r2SCAN+rVV10 predicts that perovskite CaTiO3 with 1 Sr for Ca and 1 Zr for Ti in 8 formula units (one quasi-random cell, stress-free) (remark: not checked against measurements; the perovskite cell's tilts and polarity may come from its cation order) has an energy relative to 0.875 perovskite CaTiO3 + 0.125 perovskite SrZrO3 of 64.7 meV per formula unit.